Computed values

formula & system & theory & remark & transition-state energy relative to the separately adsorbed reactants [eV] \\
\hline
step in which adsorbed CH3N(CH3)CH2C(CH3)(O)O and adsorbed O react to give adsorbed CH3N(CH3)CHC(CH3)(O)O and adsorbed OH on Cu(111) & - & optB88-vdW//rev-vdW-DF2 & the same calculation in rev-vdW-DF2 missed its lab check & 1.11 \\
the reaction TiI4* + AlH2* → AlH2I* + TiI3* on Al-terminated γ-TiAl(110) & - & r²SCAN+rVV10//rev-vdW-DF2 & the same calculation in rev-vdW-DF2 missed its lab check; the energy of spin polarization is rev-vdW-DF2's; an adsorbed state has a lower form, perhaps behind a barrier; the path may rise further; only an estimate, as no saddle converged; the slab's lower magnetic state isn't used; the top lies below the separated reactants or products & -0.02 \\
step in which adsorbed CH3CH(CH3)N and adsorbed O react to give adsorbed CH3C(CH3)N and adsorbed OH on Ni(111) & - & optB88-vdW//rev-vdW-DF2 & the same calculation in rev-vdW-DF2 missed its lab check & 1.29 \\
conversion of adsorbed Al(C2H5)2 and adsorbed TaI5 into adsorbed Al(C2H5)2I and adsorbed TaI4 on Al-terminated Al3Ta(110) & - & rev-vdW-DF2 & this method missed its lab check; a lower minimum lies just before the saddle; further bonds break past the saddle; the top lies below the separated reactants or products & -0.23 \\
reaction Ru(acac)2(CO)2* + O* → Ru(acac)2(CO)* + CO2* on Ru(10-15) & acac: acetylacetonate & r²SCAN+rVV10//rev-vdW-DF2 & the same calculation in rev-vdW-DF2 missed its lab check; only an estimate, as no saddle converged & 1.76 \\
surface reaction Rh(CH2CHCH2)(CO)2(ads) + H(ads) → Rh(CO)2(ads) + CH3CHCH2(ads) on the Si-terminated (011) surface of MnP-type RhSi (lattice parameters b < a < c) & - & r²SCAN+rVV10//rev-vdW-DF2 & the same calculation in rev-vdW-DF2 missed its lab check; only an estimate, as no saddle converged & 0.45 \\
reaction W(C6H6)2* + O* → W(cyclo[CCHCHCHCHCH])(C6H6)* + OH* on W(110) & - & rev-vdW-DF2 & this method missed its lab check & 1.33 \\
the reaction Al(CH3)* + H* → Al* + CH4* on Co(0001) & - & optB88-vdW//rev-vdW-DF2 & the same calculation in rev-vdW-DF2 missed its lab check & 1.97 \\
the reaction AlH2* + CoCl2* → AlH2Cl* + CoCl* on Al/Co-terminated CoAl(110) & - & rev-vdW-DF2 & this method missed its lab check; the saddle is only one stage's, and another may be higher; DFT didn't follow the whole path & 0.04 \\
reaction Mo(N(CH3)2)N* + H* → MoN* + HN(CH3)2* on Mo/N-terminated β-Mo2N(001) & - & rev-vdW-DF2 & this method missed its lab check; the saddle is only one stage's, and another may be higher; DFT didn't follow the whole path & 1.72 \\
reaction ScHCp2* + H* → ScCp2* + H2* on Al/Sc-terminated Al3Sc(111) & - & optB88-vdW//rev-vdW-DF2 & the same calculation in rev-vdW-DF2 missed its lab check; only an estimate, as no saddle converged & 1.21 \\
step in which adsorbed CHC and adsorbed O react to give adsorbed C2 and adsorbed OH on Rh(111) & - & rev-vdW-DF2 & this method missed its lab check & 1.72 \\
*N(CH3)2 + *N2H4 → *HN(CH3)2 + *NH2NH on the mixed N/Ti-terminated TiN(100) surface & - & rev-vdW-DF2 & this method missed its lab check; a lower minimum lies just before the saddle; the top lies below the separated reactants or products & -0.39 \\
reaction Mo(C6H6)2* + O* → Mo(C6H6)* + cyclo[CH(O)CHCHCHCHCH]* on Mo(110) & - & optB88-vdW//rev-vdW-DF2 & the same calculation in rev-vdW-DF2 missed its lab check; the path may rise further; only an estimate, as no saddle converged & 1.23 \\
the reaction cyclo[CH(O)CH2CH2CHCHCH2CH2CH]* + O* → cyclo[CCH(O)CH2CH2CHCHCH2CH2]* + OH* on Ir(111) & - & rev-vdW-DF2 & this method missed its lab check & 1.06 \\
the reaction TiI4* + AlI2* → AlI3* + TiI3* on Al-terminated Al3Ti(110) & - & r²SCAN+rVV10//rev-vdW-DF2 & the same calculation in rev-vdW-DF2 missed its lab check; may include the slab's own magnetism; close to its periodic image, so may depend on the cell's size; further bonds break past the saddle & 0.28 \\